Calculated properties

r2SCAN+SOC run on CaMgPd (Pnma) finished: average DOS within approximately ±0.4 eV of the Fermi level = 0.392 states/eV per atom
PBEsol run on Nb2AgF12, point defect O_F (site 3 of 6) in a sheet, 1 of 24 replaced finished: substitution energy = 2.71 eV
rMS-RPBEl run on Au4Ag (C2/m), (110) surface plane, 3.4 Å thin film (remark: doubtful) finished: WF = 4.87 eV
r2SCAN run on Ti2Pd, (101)-cut slab, thickness ~12 Å, Hf replacing the outermost Ti atoms finished: WF = 3.27 eV